Relaxed structures from a DFT study of N on O's site near the interface of SiO2 on the polar faces of GaN

They can include metastable forms and reference structures, such as a clean host or a free molecule. Learned potentials proposed many of the starting structures, and made any amorphous part.

A periodic cell (Ga79H6N76O72Si33, charge +2, net moment 1 μB), relaxed in r2SCAN:
266
Lattice="11.4786 0 0 -0.4415 11.4701 0 0.483 -0.349 25.1699" pbc="T T T"
N 2.299 8.852 0.444
N 8.458 7.206 0.504
N 4.596 11.122 0.598
N 9.387 4.186 0.701
N 3.229 5.737 0.715
N 0.123 6.48 0.723
N 5.41 8.023 0.681
N 6.254 4.887 0.753
N 10.707 9.566 0.83
N 7.722 10.365 0.843
N 1.885 0.46 0.864
N 10.318 1.193 0.911
N 7.202 1.93 0.9
N 1.015 3.47 0.855
N 4.116 2.727 0.977
Ga 10.255 7.736 1.247
Ga 4.074 9.357 1.212
Ga 3.72 0.886 1.345
Ga 8.021 5.436 1.266
Ga 1.886 7.063 1.264
Ga 7.199 8.556 1.318
Ga 1.026 10.09 1.327
Ga 6.757 0.119 1.382
Ga 8.981 2.435 1.438
Ga 2.768 4 1.436
Ga 11.127 4.739 1.365
Ga 5.003 6.211 1.366
Ga 0.566 1.707 1.509
Ga 5.888 3.19 1.528
Ga 9.455 10.893 1.494
N 1.908 7.042 3.249
N 10.259 7.771 3.244
N 4.101 9.315 3.218
N 6.762 0.117 3.35
N 3.688 0.885 3.335
N 11.155 4.716 3.328
N 8.071 5.489 3.26
N 5 6.253 3.312
N 7.201 8.533 3.278
N 1.029 10.066 3.291
N 0.592 1.674 3.432
N 8.963 2.432 3.395
N 5.883 3.185 3.446
N 2.776 3.972 3.374
N 9.427 10.843 3.422
Ga 3.229 5.767 3.935
Ga 0.13 6.518 3.892
Ga 8.517 7.253 3.927
Ga 5.424 8.046 3.91
Ga 2.36 8.81 3.919
Ga 10.749 9.534 3.939
Ga 4.554 11.074 3.95
Ga 1.923 0.373 3.962
Ga 10.298 1.166 4.025
Ga 7.205 1.894 4.011
Ga 4.098 2.673 3.992
Ga 1.011 3.469 3.998
Ga 9.384 4.231 3.963
Ga 6.329 4.992 3.974
Ga 7.646 10.31 3.964
N 1.914 0.371 5.931
N 1.018 3.448 5.942
N 9.386 4.22 5.926
N 6.327 4.984 5.933
N 3.25 5.751 5.887
N 0.144 6.509 5.874
N 8.523 7.255 5.902
N 5.444 8.036 5.895
N 2.37 8.812 5.889
N 10.761 9.544 5.902
N 7.657 10.307 5.934
N 4.566 11.073 5.925
N 10.307 1.15 5.983
N 7.201 1.898 5.96
N 4.105 2.676 5.953
Ga 3.678 0.878 6.539
Ga 5.884 3.197 6.55
Ga 2.784 3.982 6.53
Ga 11.16 4.721 6.512
Ga 5.005 6.254 6.55
Ga 1.926 7.021 6.485
Ga 10.288 7.774 6.518
Ga 7.208 8.527 6.549
Ga 1.034 10.061 6.549
Ga 9.437 10.809 6.54
Ga 6.774 0.11 6.556
Ga 0.611 1.657 6.564
Ga 8.964 2.429 6.552
Ga 8.075 5.487 6.587
Ga 4.13 9.295 6.556
N 1.955 7.017 8.423
N 6.79 0.106 8.531
N 3.686 0.876 8.509
N 8.957 2.41 8.505
N 5.883 3.194 8.515
N 2.773 3.993 8.479
N 11.153 4.7 8.467
N 5.021 6.242 8.525
N 10.285 7.775 8.484
N 7.226 8.524 8.533
N 1.042 10.062 8.536
N 9.464 10.798 8.509
N 0.632 1.652 8.557
N 8.065 5.471 8.575
N 4.149 9.29 8.552
Ga 0.184 6.502 8.977
Ga 10.297 1.139 9.063
Ga 7.192 1.907 9.134
Ga 4.086 2.703 9.056
Ga 1.026 3.483 9.11
Ga 9.402 4.18 9.142
Ga 2.353 8.764 9.12
Ga 7.703 10.31 9.128
Ga 4.578 11.099 9.116
Ga 1.954 0.354 9.17
Ga 6.289 4.955 9.226
Ga 3.248 5.755 9.157
Ga 8.543 7.25 9.169
Ga 5.48 7.994 9.166
Ga 10.774 9.519 9.184
N 0.249 6.497 10.849
N 10.318 1.141 11.002
N 4.03 2.725 10.954
N 7.157 1.874 11.112
N 0.979 3.489 11.137
N 9.389 4.138 11.111
N 3.266 5.756 11.089
N 2.384 8.773 11.081
N 7.773 10.322 11.09
N 4.576 11.106 11.147
N 8.541 7.233 11.19
N 5.503 8.011 11.207
N 10.821 9.453 11.207
N 1.977 0.379 11.271
N 6.242 4.914 11.259
Ga 0.588 1.665 11.438
Ga 4.135 9.29 11.454
Ga 11.135 4.832 11.584
Ga 10.394 7.586 11.634
Ga 6.837 0.062 11.675
Ga 3.783 1.014 11.732
Ga 8.949 2.344 11.728
Ga 5.763 3.072 11.715
Ga 9.56 10.831 11.725
Ga 2.783 3.999 11.774
Ga 8.041 5.398 11.754
Ga 1.918 6.972 11.771
Ga 7.277 8.572 11.759
Ga 1.101 10.006 11.889
Ga 4.939 6.234 11.955
O 10.656 6.035 13.053
O 4.956 1.932 13.215
H 2.788 3.905 13.299
H 1.698 6.893 13.279
O 8.71 1.713 13.438
O 6.298 10.535 13.427
O 10.116 11.263 13.425
O 8.182 5.294 13.558
N 7.008 9.39 13.632
O 1.437 9.768 13.646
O 4.807 6.426 13.788
Si 9.609 5.597 14.213
Si 9.652 0.764 14.343
Si 4.955 2.398 14.799
O 6.014 3.65 14.841
O 3.104 8.069 14.907
Si 2.334 9.49 14.931
O 10.134 4.317 15.015
O 3.5 10.647 14.967
Si 3.891 6.669 15.104
O 9.522 6.942 15.165
O 8.268 11.19 15.209
O 10.541 1.683 15.339
O 3.504 2.857 15.336
O 2.828 5.438 15.303
Si 7.26 9.969 15.3
O 0.971 3.454 15.644
O 5.472 1.163 15.713
Si 10.878 3.174 15.89
Si 2.48 3.98 15.927
O 7.286 5.928 15.962
O 5.877 10.144 16.043
Si 6.724 4.361 16.116
Si 4.564 11.125 16.084
Si 8.41 7.039 16.305
O 1.492 9.588 16.295
O 8.095 8.807 16.355
O 4.739 6.821 16.523
O 7.89 3.378 16.63
O 10.484 9.93 16.884
O 5.596 4.485 17.269
O 10.327 3.267 17.429
O 2.58 4.08 17.516
Si 0.504 9.643 17.538
Si 9.041 9.812 17.55
O 3.958 10.967 17.555
O 8.074 11.075 17.736
Si 5.194 5.961 17.845
O 8.946 6.843 17.79
Si 8.788 3.268 17.989
O 0.473 8.224 18.319
O 0.9 10.858 18.54
O 6.519 6.501 18.654
O 8.418 1.943 18.837
O 8.423 4.55 18.915
Si 2.668 4.868 18.914
O 3.993 5.814 18.896
Si 7.917 0.42 19.049
Si 8.075 6.129 19.001
O 9.245 9.239 19.023
Si 4.76 -0.101 19.091
O 6.335 0.269 19.096
O 1.386 5.832 19.138
O 3.959 1.265 19.389
Si 0.954 7.324 19.594
O 2.796 3.707 20.007
O 3.941 10.098 20.033
Si 1.147 -0.112 20.089
O 2.248 8.043 20.232
O 1.595 1.416 20.359
Si 3.05 2.166 20.392
O 8.558 6.723 20.4
Si 9.349 10.165 20.394
O 10.62 11.147 20.422
O 8.079 11.165 20.368
O 11.187 7.175 20.633
Si 2.808 9.379 20.964
O 1.576 10.428 21.07
Si 9.734 7.406 21.297
O 9.438 8.997 21.478
O 3.884 2.263 21.765
O 5.35 0.085 22.306
O 3.222 8.941 22.469
Si 4.813 1.5 22.835
O 9.621 6.757 22.787
O 5.716 8.969 23.39
O 4.94 4.501 23.488
O 11.053 4.608 23.529
O 1.12 7.636 23.506
O 9.788 2.232 23.61
O 6.033 2.251 23.601
O 8.368 4.424 23.635
O 2.335 5.027 23.559
O 6.959 6.568 23.646
O 1.129 1.184 23.732
O 7.786 -0.249 23.788
O 4.257 6.926 23.803
O 8.317 8.636 23.832
Si 2.282 8.691 23.796
Ga 5.594 10.714 23.754
O 9.909 10.658 23.815
Ga 0.775 5.886 23.934
Si 8.513 7.046 23.938
O 1.625 10.187 23.889
O 3.711 0.994 23.979
Si 9.796 3.771 24.044
Ga 6.609 4.018 23.976
Ga 10.861 0.897 24.109
Si 3.782 5.386 24.085
Si 5.723 7.57 24.078
Si 8.444 10.172 24.242
Si 2.307 0.264 24.275
H 7.655 1.553 25.043
H 1.508 3.063 25.001
H 11.141 9.341 24.983
H 4.694 2.406 25.133

A periodic cell (Ga79H6N76O72Si33, charge +3), relaxed in r2SCAN:
266
Lattice="11.4786 0 0 -0.4415 11.4701 0 0.483 -0.349 25.1699" pbc="T T T"
N 2.306 8.858 0.438
N 8.464 7.213 0.507
N 4.603 11.128 0.598
N 9.393 4.193 0.7
N 3.238 5.744 0.713
N 0.129 6.487 0.718
N 5.417 8.03 0.677
N 6.262 4.896 0.75
N 10.713 9.572 0.829
N 7.728 10.371 0.845
N 1.892 0.467 0.861
N 10.325 1.198 0.909
N 7.209 1.937 0.897
N 1.021 3.476 0.853
N 4.12 2.732 0.97
Ga 10.262 7.742 1.245
Ga 4.08 9.363 1.209
Ga 3.725 0.891 1.345
Ga 8.03 5.444 1.267
Ga 1.89 7.07 1.259
Ga 7.207 8.563 1.317
Ga 1.031 10.096 1.323
Ga 6.765 0.126 1.382
Ga 8.989 2.443 1.435
Ga 2.773 4.007 1.433
Ga 11.134 4.746 1.361
Ga 5.01 6.222 1.365
Ga 0.572 1.714 1.506
Ga 5.893 3.197 1.523
Ga 9.462 10.9 1.493
N 1.915 7.048 3.245
N 10.266 7.778 3.242
N 4.108 9.322 3.215
N 6.769 0.125 3.349
N 3.694 0.892 3.333
N 11.163 4.723 3.325
N 8.079 5.496 3.259
N 5.007 6.26 3.31
N 7.208 8.54 3.277
N 1.036 10.073 3.287
N 0.598 1.681 3.429
N 8.969 2.438 3.393
N 5.89 3.193 3.44
N 2.784 3.979 3.371
N 9.434 10.85 3.421
Ga 3.236 5.774 3.935
Ga 0.138 6.524 3.892
Ga 8.525 7.26 3.929
Ga 5.432 8.053 3.912
Ga 2.368 8.816 3.919
Ga 10.757 9.54 3.94
Ga 1.93 0.379 3.963
Ga 10.306 1.171 4.026
Ga 7.213 1.9 4.011
Ga 4.105 2.679 3.993
Ga 1.019 3.475 3.999
Ga 9.393 4.237 3.964
Ga 6.336 4.998 3.975
Ga 7.655 10.316 3.966
Ga 4.562 11.08 3.951
N 1.92 0.379 5.928
N 4.111 2.685 5.949
N 1.024 3.457 5.94
N 9.393 4.229 5.924
N 6.333 4.993 5.93
N 3.257 5.76 5.884
N 0.151 6.517 5.871
N 8.529 7.263 5.901
N 5.45 8.045 5.894
N 2.376 8.821 5.887
N 10.767 9.552 5.901
N 7.664 10.316 5.934
N 4.572 11.082 5.924
N 10.314 1.158 5.981
N 7.207 1.907 5.959
Ga 3.683 0.888 6.541
Ga 2.789 3.992 6.532
Ga 11.166 4.731 6.515
Ga 1.931 7.03 6.486
Ga 10.294 7.783 6.52
Ga 9.443 10.819 6.544
Ga 6.78 0.119 6.558
Ga 0.617 1.667 6.568
Ga 8.971 2.439 6.553
Ga 5.888 3.208 6.55
Ga 8.081 5.496 6.59
Ga 5.01 6.264 6.552
Ga 7.214 8.536 6.551
Ga 4.134 9.304 6.557
Ga 1.04 10.07 6.551
N 1.961 7.026 8.421
N 6.796 0.116 8.534
N 3.69 0.887 8.507
N 8.965 2.42 8.504
N 5.886 3.207 8.511
N 2.779 4.003 8.478
N 11.159 4.709 8.467
N 5.027 6.253 8.525
N 10.291 7.784 8.483
N 7.232 8.534 8.534
N 1.047 10.072 8.535
N 9.47 10.808 8.512
N 0.638 1.661 8.558
N 8.072 5.48 8.575
N 4.154 9.299 8.55
Ga 0.19 6.511 8.98
Ga 10.304 1.149 9.067
Ga 7.198 1.925 9.126
Ga 4.091 2.713 9.058
Ga 1.032 3.492 9.114
Ga 9.41 4.189 9.146
Ga 2.357 8.773 9.12
Ga 7.711 10.318 9.128
Ga 4.579 11.109 9.112
Ga 1.959 0.364 9.175
Ga 6.295 4.966 9.229
Ga 3.254 5.765 9.159
Ga 8.551 7.259 9.17
Ga 5.486 8.004 9.167
Ga 10.781 9.527 9.187
N 0.255 6.507 10.85
N 10.325 1.152 11.006
N 4.035 2.736 10.953
N 7.163 1.898 11.1
N 0.985 3.5 11.139
N 9.396 4.147 11.115
N 3.273 5.767 11.09
N 2.387 8.782 11.079
N 7.774 10.335 11.1
N 4.577 11.117 11.145
N 8.546 7.245 11.191
N 5.507 8.024 11.21
N 10.825 9.462 11.207
N 1.982 0.389 11.273
N 6.247 4.927 11.259
Ga 0.596 1.677 11.443
Ga 4.135 9.3 11.452
Ga 6.836 0.091 11.633
Ga 11.142 4.843 11.589
Ga 10.402 7.595 11.641
Ga 3.786 1.028 11.74
Ga 8.954 2.353 11.731
Ga 5.765 3.088 11.717
Ga 9.57 10.842 11.729
Ga 2.788 4.011 11.777
Ga 8.046 5.409 11.756
Ga 1.923 6.982 11.774
Ga 7.28 8.579 11.753
Ga 1.106 10.016 11.893
Ga 4.944 6.244 11.96
O 10.66 6.051 13.053
O 4.962 1.937 13.212
H 2.801 3.913 13.301
H 1.708 6.902 13.282
O 8.691 1.681 13.427
O 6.279 10.527 13.417
O 10.122 11.259 13.43
O 8.186 5.314 13.558
O 1.447 9.768 13.645
N 6.984 9.444 13.652
O 4.823 6.446 13.79
Si 9.615 5.605 14.214
Si 9.654 0.761 14.343
Si 4.961 2.4 14.8
O 6.022 3.649 14.844
O 3.109 8.07 14.919
Si 2.342 9.491 14.933
O 10.137 4.315 15
O 3.515 10.646 14.96
Si 3.904 6.673 15.11
O 9.535 6.941 15.178
O 8.268 11.18 15.207
O 10.536 1.69 15.329
O 3.509 2.856 15.336
O 2.846 5.436 15.298
Si 7.279 9.955 15.368
O 0.977 3.458 15.633
O 5.479 1.163 15.711
Si 10.885 3.179 15.884
Si 2.486 3.982 15.925
O 7.305 5.912 15.974
Si 6.731 4.348 16.127
O 5.876 10.144 16.055
Si 4.562 11.131 16.089
Si 8.428 7.017 16.322
O 1.503 9.608 16.296
O 8.106 8.792 16.377
O 4.759 6.821 16.523
O 7.894 3.361 16.637
O 10.494 9.923 16.886
O 5.601 4.48 17.275
O 10.337 3.273 17.422
O 2.58 4.087 17.514
Si 0.518 9.647 17.542
Si 9.065 9.799 17.574
O 3.954 10.974 17.556
O 8.076 11.048 17.739
Si 5.206 5.959 17.849
O 8.963 6.835 17.807
Si 8.801 3.259 17.991
O 0.493 8.228 18.32
O 0.897 10.863 18.547
O 6.533 6.493 18.661
O 8.444 1.927 18.832
O 8.431 4.538 18.922
Si 2.673 4.877 18.91
O 3.999 5.821 18.893
Si 7.925 0.412 19.049
Si 8.086 6.117 19.014
O 9.276 9.233 19.045
Si 4.766 -0.091 19.09
O 6.341 0.275 19.088
O 1.393 5.839 19.144
O 3.967 1.276 19.39
Si 0.966 7.331 19.598
O 2.801 3.717 20.005
O 3.951 10.114 20.043
Si 1.148 -0.104 20.095
O 2.258 8.051 20.243
O 1.594 1.426 20.355
Si 3.047 2.175 20.382
O 8.57 6.713 20.414
Si 9.358 10.167 20.414
O 8.08 11.155 20.37
O 10.624 11.155 20.445
O 11.198 7.187 20.638
Si 2.814 9.391 20.965
O 1.585 10.442 21.076
Si 9.745 7.408 21.302
O 9.439 8.996 21.496
O 3.87 2.266 21.765
O 5.397 0.113 22.302
O 3.231 8.966 22.478
Si 4.804 1.51 22.825
O 9.639 6.764 22.798
O 5.717 8.975 23.386
O 4.95 4.501 23.483
O 11.069 4.6 23.527
O 1.132 7.634 23.498
O 9.783 2.232 23.617
O 6.018 2.278 23.593
O 8.384 4.435 23.628
O 2.342 5.022 23.561
O 6.968 6.566 23.648
O 1.136 1.195 23.734
O 7.79 -0.24 23.794
O 4.273 6.92 23.791
O 8.309 8.639 23.839
Si 2.281 8.7 23.791
Ga 5.6 10.717 23.762
O 9.914 10.661 23.815
Ga 0.78 5.888 23.924
Si 8.524 7.052 23.939
O 1.607 10.188 23.894
O 3.723 0.969 23.967
Si 9.807 3.773 24.041
Ga 6.629 4.055 23.973
Ga 10.867 0.9 24.102
Si 3.785 5.388 24.085
Si 5.734 7.575 24.073
Si 8.449 10.177 24.243
Si 2.306 0.264 24.272
H 7.672 1.556 25.04
H 1.512 3.071 24.998
H 11.146 9.347 24.982
H 4.695 2.412 25.126

A periodic cell (Ga79H6N76O72Si33, charge +3), relaxed in r2SCAN:
266
Lattice="11.4786 0 0 -0.4415 11.4701 0 0.483 -0.349 25.1699" pbc="T T T"
N 8.467 7.22 0.498
N 2.312 8.865 0.451
N 4.607 11.14 0.607
N 9.402 4.202 0.71
N 3.238 5.752 0.73
N 0.136 6.495 0.738
N 5.416 8.037 0.691
N 6.263 4.902 0.759
N 10.723 9.581 0.839
N 7.735 10.378 0.849
N 1.901 0.477 0.869
N 10.332 1.206 0.918
N 7.218 1.946 0.903
N 1.029 3.484 0.869
N 4.131 2.742 0.984
Ga 10.266 7.751 1.245
Ga 4.085 9.375 1.213
Ga 3.736 0.902 1.348
Ga 8.032 5.451 1.259
Ga 1.899 7.081 1.27
Ga 7.211 8.569 1.312
Ga 1.044 10.105 1.325
Ga 6.772 0.134 1.379
Ga 8.997 2.451 1.437
Ga 2.784 4.014 1.444
Ga 11.141 4.754 1.371
Ga 5.015 6.225 1.371
Ga 0.58 1.72 1.51
Ga 5.904 3.204 1.528
Ga 9.469 10.908 1.494
N 4.12 9.33 3.231
N 3.708 0.901 3.346
N 11.177 4.733 3.343
N 8.092 5.503 3.265
N 5.018 6.267 3.325
N 1.928 7.058 3.266
N 10.28 7.786 3.255
N 7.221 8.546 3.28
N 1.051 10.081 3.302
N 6.785 0.133 3.354
N 0.612 1.688 3.441
N 8.984 2.446 3.401
N 2.798 3.988 3.39
N 9.448 10.857 3.429
N 5.905 3.198 3.451
Ga 3.248 5.784 3.941
Ga 0.152 6.534 3.894
Ga 8.536 7.268 3.925
Ga 5.447 8.062 3.907
Ga 2.382 8.826 3.925
Ga 10.769 9.55 3.938
Ga 4.579 11.09 3.947
Ga 1.944 0.389 3.962
Ga 10.317 1.18 4.024
Ga 7.229 1.907 4.01
Ga 4.122 2.687 3.992
Ga 1.031 3.483 3.999
Ga 9.403 4.245 3.963
Ga 6.351 5.004 3.97
Ga 7.667 10.324 3.96
N 1.943 0.387 5.946
N 9.415 4.232 5.937
N 6.356 4.995 5.937
N 3.274 5.77 5.91
N 0.176 6.526 5.898
N 8.55 7.269 5.91
N 5.474 8.052 5.903
N 2.398 8.828 5.917
N 10.788 9.56 5.915
N 7.685 10.321 5.936
N 4.598 11.089 5.931
N 10.333 1.164 5.992
N 7.232 1.911 5.965
N 4.137 2.689 5.962
N 1.044 3.462 5.953
Ga 3.715 0.89 6.538
Ga 5.919 3.208 6.549
Ga 2.813 3.989 6.519
Ga 11.187 4.734 6.51
Ga 5.042 6.269 6.539
Ga 1.954 7.039 6.498
Ga 10.311 7.79 6.514
Ga 1.058 10.08 6.545
Ga 9.458 10.825 6.539
Ga 6.807 0.124 6.558
Ga 0.634 1.672 6.56
Ga 8.99 2.44 6.559
Ga 8.104 5.5 6.584
Ga 7.239 8.545 6.552
Ga 4.169 9.316 6.551
N 6.831 0.118 8.534
N 3.731 0.885 8.518
N 8.992 2.418 8.523
N 5.925 3.202 8.523
N 2.806 3.997 8.479
N 11.188 4.72 8.482
N 5.066 6.254 8.525
N 1.992 7.045 8.487
N 10.316 7.789 8.495
N 7.26 8.543 8.54
N 9.492 10.81 8.516
N 0.663 1.671 8.571
N 8.103 5.48 8.579
N 4.197 9.315 8.567
N 1.072 10.084 8.568
Ga 4.131 2.712 9.05
Ga 0.192 6.515 8.963
Ga 1.995 0.391 9.149
Ga 10.329 1.143 9.073
Ga 1.058 3.499 9.108
Ga 9.434 4.188 9.144
Ga 3.314 5.74 9.107
Ga 2.419 8.828 9.084
Ga 4.636 11.123 9.143
Ga 7.226 1.907 9.157
Ga 6.333 4.961 9.222
Ga 8.566 7.263 9.169
Ga 5.523 8.007 9.175
Ga 10.787 9.535 9.175
Ga 7.731 10.327 9.159
N 4.067 2.745 10.945
N 0.275 6.516 10.885
N 10.367 1.133 11.021
N 7.192 1.872 11.139
N 1.016 3.511 11.144
N 9.437 4.146 11.118
N 3.317 5.752 11.098
N 7.82 10.328 11.111
N 8.583 7.225 11.175
N 5.548 8.004 11.191
N 2.463 8.834 11.188
N 10.851 9.456 11.22
N 4.645 11.132 11.169
N 2.027 0.407 11.292
N 6.273 4.924 11.263
Ga 0.623 1.689 11.434
Ga 1.999 7.015 11.37
Ga 4.272 9.33 11.535
Ga 11.164 4.826 11.629
Ga 3.852 1.034 11.742
Ga 8.987 2.347 11.721
Ga 5.805 3.08 11.717
Ga 8.076 5.403 11.746
Ga 10.394 7.598 11.669
Ga 6.919 0.056 11.82
Ga 2.82 3.98 11.784
Ga 7.337 8.564 11.813
Ga 1.11 10.063 11.78
Ga 9.58 10.837 11.766
Ga 5.006 6.257 11.963
O 10.721 6.067 13.088
O 4.938 1.93 13.203
H 2.826 3.931 13.304
O 8.767 1.619 13.389
O 6.254 10.436 13.449
O 8.226 5.288 13.54
O 10.244 11.236 13.484
N 7.095 9.075 13.616
O 4.691 6.415 13.766
O 1.159 9.866 13.75
H 0.316 10.302 14.04
Si 9.632 5.61 14.234
Si 9.672 0.714 14.371
O 2.822 7.983 14.672
Si 4.917 2.409 14.786
O 5.973 3.662 14.79
O 3.436 10.553 14.934
O 10.155 4.296 14.978
Si 2.258 9.448 15.006
Si 7.134 9.994 15.024
Si 3.748 6.651 15.052
O 8.244 11.152 15.149
O 2.691 5.419 15.239
O 9.512 6.939 15.177
O 3.463 2.87 15.314
O 10.497 1.657 15.387
O 5.388 1.135 15.664
O 0.93 3.385 15.68
Si 10.827 3.16 15.918
Si 2.42 3.963 15.927
O 7.184 6.027 15.867
Si 6.656 4.457 16.046
O 5.854 10.144 15.985
Si 4.537 11.084 16.049
Si 8.335 7.114 16.261
O 8.04 8.824 16.309
O 1.406 9.559 16.324
O 4.527 6.906 16.482
O 7.822 3.49 16.586
O 10.416 9.962 16.837
O 5.481 4.586 17.151
O 10.232 3.303 17.43
Si 8.924 9.844 17.448
O 2.551 4.112 17.501
O 3.885 10.933 17.498
Si 0.382 9.64 17.571
O 8.86 6.835 17.742
O 8.016 11.147 17.669
Si 5.082 6.036 17.788
Si 8.679 3.324 17.969
O 0.373 8.204 18.301
O 0.83 10.848 18.547
O 6.42 6.569 18.573
O 8.281 1.993 18.783
O 8.293 4.586 18.909
Si 2.613 4.882 18.914
O 3.921 5.851 18.876
O 9.163 9.29 18.939
Si 4.684 -0.11 19.039
O 6.253 0.26 19.031
Si 7.835 0.45 18.982
Si 7.97 6.174 18.955
O 1.315 5.824 19.135
O 3.88 1.26 19.323
Si 0.868 7.316 19.584
O 2.754 3.705 19.987
O 3.856 10.103 19.995
Si 1.079 -0.109 20.102
O 2.162 8.049 20.204
O 8.447 -0.262 20.305
Si 9.263 10.192 20.324
O 1.553 1.413 20.365
Si 3.012 2.159 20.366
O 8.448 6.766 20.358
O 10.548 11.16 20.406
O 11.094 7.18 20.607
Si 2.739 9.376 20.941
O 1.505 10.42 21.077
Si 9.635 7.432 21.252
O 9.336 9.023 21.415
O 3.884 2.249 21.718
O 5.339 0.088 22.305
O 3.195 8.924 22.43
O 9.561 6.773 22.74
Si 4.811 1.515 22.813
O 5.689 8.987 23.408
O 4.936 4.512 23.5
O 11.042 4.648 23.532
O 1.112 7.656 23.527
O 6.036 2.266 23.575
O 9.798 2.25 23.622
O 2.332 5.035 23.578
O 1.134 1.194 23.741
O 8.369 4.443 23.654
O 6.942 6.579 23.654
O 7.793 -0.233 23.797
O 4.244 6.942 23.816
O 8.302 8.649 23.838
Si 2.293 8.699 23.786
Ga 5.601 10.737 23.751
O 9.919 10.664 23.825
Ga 0.778 5.905 23.941
Si 8.499 7.057 23.928
O 1.664 10.205 23.893
O 3.714 1.037 23.977
Si 9.802 3.79 24.049
Ga 6.609 4.027 23.97
Ga 10.866 0.906 24.108
Si 3.781 5.398 24.097
Si 5.713 7.585 24.087
Si 8.451 10.184 24.243
Si 2.322 0.285 24.276
H 7.674 1.568 25.046
H 1.526 3.081 25.014
H 11.156 9.354 24.991
H 4.699 2.418 25.138
